First-principles data

Formula  Symmetry  Method  net spin moment [μ_B/atom]
CoC4N2H4Br2  Cmmm  hybrid DFT (HSE06)  0.23